| Formula | Case | Functional | Remark | Harmonic vibrational wavenumber ν̃ [cm⁻¹] |
|---|---|---|---|---|
| SiO2(101) (α-cristobalite, 4.9 single silanols/nm²) | loss peak (mostly the symmetric C-H stretch of CH3 bonded to Si) in the infrared difference spectrum (after less before, reacting groups only, field normal to the surface, 20 cm-1 line width) of the step O-SiMe3* + InMe3 → O-InMe2* + SiMe4 (earlier: SiMe3(NMe2) binds at O-H and loses NMe2 as HNMe2), 1.6 nm² supercell | r2SCAN+rVV10 | such values missed their lab check in r2SCAN+rVV10; the product may have lower forms | 3009 |